{"formula": "magnesium metavanadate", "sg": "C2/c, no. 15", "xc": "r2SCAN shifted to the HSE06 gap", "long-wavelength refractive index": 2.00, "ε_inf": 3.99, "refractive index at a wavelength of 589 nm": 2.06, "double refraction at long wavelengths": 0.097, "birefringence Δn at 589 nm": 0.098, "reciprocal dispersive power": 21}